DFT results

NiAs-type TiAs, Fe$_\text{Ti}$, (0001)-oriented, in-plane biaxial strain of -0.8%, 1 of 18 sites doped
functional: DFT (PBEsol)
a-axis lattice constant: 3.583 Å
unit cell dimension c: 6.071 Å
mean distance between the dopant and its 6 nearest neighbours: 2.489 Å
volume change per atom: -0.685 %

HfC (No. 194)
functional: DFT (PBE)
a-axis lattice constant: 3.850 Å
unit cell dimension c: 4.633 Å
calculated density: 10.64 g/cm3
average distance from each atom to its closest neighbor: 2.223 Å
shortest interatomic distance d$_{min}$: 2.223 Å
experimental value: HfC (cubic, Fm-3m): density 12.76 g/cm³ (theoretical (fully dense))